monoclinic SnSr2O2SeS in Cm (+1% biaxial strain parallel to (100)) was studied in r2SCAN+SOC, where its calculated band-gap energy equals 2.53 eV.
rhombohedral GaBa in R-3m was studied in BEEF-vdW, where its calculated band-gap energy equals 0.00 eV.
TiTaNbRu3 in P4mm was studied in DFT-HSE06, where its calculated band-gap energy equals 0.00 eV.
monoclinic MoSrO4 in P21/m was studied in PBE0, where its calculated band-gap energy equals 6.29 eV.